Calculated properties

Formula & Theory & Remark & Result \\
\hline
cubic Xe(111)/trigonal BaMg$_{2}$Sb$_{2}$(0001) junction & r2SCAN+rVV10 & - & work of interfacial separation 0.154 J m⁻²; minimum interfacial distance 3.71 Å; interface dipole -0.364 eV \\
orthorhombic GeS(100)/rhombohedral CdCN$_{2}$(01-12) junction, coincidence cell 2 & r2SCAN+rVV10 & - & work of interfacial separation 0.412 J m⁻²; minimum interfacial distance 2.69 Å; interface dipole 0.0119 eV \\
fcc Pt(100)/orthorhombic TiP$_{2}$S$_{6}$(100) junction, coincidence cell 2 & r2SCAN+rVV10 & this method failed a lab check: work of separation & work of interfacial separation 1.96 J m⁻² \\
cubic Na$_{2}$Se(110)/orthorhombic CaH$_{2}$(100) junction & r2SCAN+rVV10 & - & work of interfacial separation 0.630 J m⁻²; minimum interfacial distance 2.14 Å; interface dipole -0.902 eV \\
rhombohedral PdCoO$_{2}$(01-15)/hexagonal WC(10-10) junction & r2SCAN+rVV10 & - & work of interfacial separation 3.46 J m⁻²; minimum interfacial distance 1.45 Å; contact potential difference V$_{CPD}$ -1.10 eV \\
Fm-3m KCl(100) on Fm-3m PbSe(100) & r2SCAN+rVV10 & - & work of interfacial separation 0.445 J m⁻²; minimum interfacial distance 3.27 Å; interface dipole -0.778 eV \\
P4/nmm TaMoN(001) on Pm-3m SrTiO3(100) & r2SCAN+rVV10 & this method failed a lab check: work of separation & work of interfacial separation 1.79 J m⁻² \\
tetragonal Sn(101)/orthorhombic Ru$_{2}$Si(010) junction & r2SCAN+rVV10 & - & work of interfacial separation 2.60 J m⁻²; minimum interfacial distance 2.59 Å; contact potential difference V$_{CPD}$ -0.562 eV \\
hexagonal LaSeF(10-10)/tetragonal Ga$_{2}$AsP(100) [zincblende (110)] junction & r2SCAN+rVV10 & - & work of interfacial separation 0.562 J m⁻²; minimum interfacial distance 1.91 Å; interface dipole -0.626 eV \\
I4/m CsAgO(101) on Fddd Ag2SO4(001) & r2SCAN+rVV10 & - & work of interfacial separation 0.432 J m⁻²; minimum interfacial distance 2.24 Å; interface dipole -2.21 eV \\
Ni(111) on BaO-ended BaZrO3(001) (cubic perovskite structure) & r2SCAN+rVV10 & this method failed a lab check: a work of adhesion's change between two substrates & work of separation (WoS) 1.04 J m⁻²; effective work of adhesion min(W$_{sep}$, 2γ_metal) 1.04 J m⁻²; equilibrium wetting angle θ$_{eq}$ 125 degrees \\
delafossite PtCoO$_{2}$(0001)/hexagonal K$_{3}$As(0001) junction & r2SCAN+rVV10 & this method failed a lab check: work of separation & work of interfacial separation 2.18 J m⁻² \\
hexagonal Hf(0001)/rhombohedral NiBr$_{2}$(0001) junction & r2SCAN+rVV10 & this method failed a lab check: work of separation & work of interfacial separation 1.38 J m⁻² \\
C2/m NbAs2(10-1) on P63/mmc BaAgP(10-10) & r2SCAN+rVV10 & this method failed a lab check: work of separation & work of interfacial separation 0.985 J m⁻² \\
monoclinic Cu$_{2}$SiSe$_{3}$(010)/tetragonal CuInS$_{2}$(110) junction & r2SCAN+rVV10 & - & work of interfacial separation 1.25 J m⁻²; minimum interfacial distance 2.21 Å; interface dipole 0.315 eV \\
F-43m InAs(100) on C2/m Ga2O3(100) & r2SCAN+rVV10 & - & work of interfacial separation 0.606 J m⁻²; minimum interfacial distance 2.28 Å; interface dipole -0.112 eV \\
monoclinic Nb$_{2}$O$_{5}$(100)/cubic NaCl(110) junction & r2SCAN+rVV10 & - & work of interfacial separation 0.586 J m⁻²; minimum interfacial distance 2.29 Å; interface dipole 0.445 eV \\
orthorhombic GeSe(100)/orthorhombic MgB$_{4}$(001) junction, coincidence cell 2 & r2SCAN+rVV10 & - & work of interfacial separation 1.39 J m⁻²; minimum interfacial distance 2.12 Å; interface dipole 0.405 eV \\
perovskite Ti$_{3}$AlN(110)/rhombohedral RbYS$_{2}$(10-14) junction & r2SCAN+rVV10 & this method failed a lab check: work of separation & work of interfacial separation 1.82 J m⁻² \\
ilmenite-type CaSnO$_{3}$(01-12)/orthorhombic YCuS$_{2}$(100) junction & r2SCAN+rVV10 & - & work of interfacial separation 0.835 J m⁻²; minimum interfacial distance 2.08 Å; interface dipole -2.23 eV \\
hexagonal Ta$_{3}$AlC$_{2}$(0001)/tetragonal MoO$_{2}$(100) junction & r2SCAN+rVV10 & - & work of interfacial separation 3.74 J m⁻²; minimum interfacial distance 1.95 Å; contact potential difference V$_{CPD}$ -1.23 eV \\
cubic NbN(100)/cubic PbSe(100) junction & r2SCAN+rVV10 & this method failed a lab check: work of separation & work of interfacial separation 0.991 J m⁻² \\
fcc Pt(110)/cubic PtAl(110) junction & r2SCAN+rVV10 & - & work of interfacial separation 4.51 J m⁻²; minimum interfacial distance 2.41 Å; contact potential difference V$_{CPD}$ 0.698 eV \\
α-Al(110)/L10 MnPt(110) junction, coincidence cell 3 & r2SCAN+rVV10 & - & work of interfacial separation 3.16 J m⁻²; minimum interfacial distance 2.39 Å; contact potential difference V$_{CPD}$ -0.471 eV \\
Fdd2 Sr3As4(010) on F-43m GaP(100) & r2SCAN+rVV10 & - & work of interfacial separation 0.883 J m⁻²; minimum interfacial distance 2.44 Å; interface dipole -1.41 eV \\
Pnma LaAsTe(001) on Pm-3m BaSnO3(100) & r2SCAN+rVV10 & - & work of interfacial separation 1.82 J m⁻²; minimum interfacial distance 2.51 Å; interface dipole 0.411 eV \\
tetragonal Ba$_{3}$SiO$_{5}$(001)/tetragonal ZrO$_{2}$(001) junction & r2SCAN+rVV10 & - & work of interfacial separation 1.46 J m⁻²; minimum interfacial distance 1.90 Å; interface dipole -3.65 eV \\
cubic Pr$_{2}$O$_{3}$(100)/tetragonal Ba$_{2}$SnO$_{4}$(001) junction & r2SCAN+rVV10 & - & work of interfacial separation 1.24 J m⁻²; minimum interfacial distance 2.22 Å; interface dipole -1.55 eV \\
orthorhombic PbZrO$_{3}$(100)/cubic BaO(100) junction & r2SCAN+rVV10 & - & work of interfacial separation 0.886 J m⁻²; minimum interfacial distance 2.01 Å; interface dipole 1.44 eV \\
orthorhombic CrSBr(001)/rock-salt LiF(100) junction & r2SCAN+rVV10 & - & work of interfacial separation 0.184 J m⁻²; minimum interfacial distance 3.09 Å; interface dipole -0.0416 eV \\
rock-salt TmN(100)/cubic Si(100) junction & r2SCAN+rVV10 & - & work of interfacial separation 1.39 J m⁻²; minimum interfacial distance 1.83 Å; interface dipole -1.96 eV \\
Pnma ZrPtGe(001) on Fm-3m TiN(100) & r2SCAN+rVV10 & - & work of interfacial separation 1.74 J m⁻²; minimum interfacial distance 2.08 Å; contact potential difference V$_{CPD}$ 1.67 eV \\